FeBeSi2 (I-4m2) was studied in r2SCAN, where its magnetic moment equals 0.00 μB/atom.
Within r2SCAN, orthorhombic technetium arsenide (Tc₄As₃) (Pnma) is found to have a magnetic moment of 0.00 μB/atom.